{"formula": "schafarzikite-type NiSb2O4", "case": "(210) facet", "xc": "r2SCAN+U+rVV10", "surface energy [J/m²]": 0.71}
{"formula": "InV2O6", "sg": "C2/m", "case": "(10-1) surface", "xc": "DFT-r2SCAN", "surface energy [J/m²]": 0.67}
{"formula": "Ca2 Si3 Zn1", "sg": "Fmmm", "case": "(111) facet", "xc": "DFT-r2SCAN", "surface energy [J/m²]": 0.77}
{"formula": "Pd6 Sn4 Sr1", "sg": "P-6m2", "case": "(30-31) facet", "xc": "r2SCAN+rVV10", "surface energy [J/m²]": 1.22}
{"formula": "YRh2", "sg": "Fd-3m", "case": "(211) surface", "xc": "DFT-r2SCAN", "surface energy [J/m²]": 1.96}
{"formula": "ScCo3C", "sg": "Pm-3m", "case": "(110) surface", "xc": "DFT-r2SCAN", "surface energy [J/m²]": 2.51}
{"formula": "Au1 Sb1 Te1", "sg": "C2/c", "case": "(111) facet", "xc": "r2SCAN+rVV10", "surface energy [J/m²]": 0.50}
{"formula": "As3 In4 S1", "sg": "I-42m", "case": "(114) facet", "xc": "r2SCAN+rVV10", "surface energy [J/m²]": 0.48}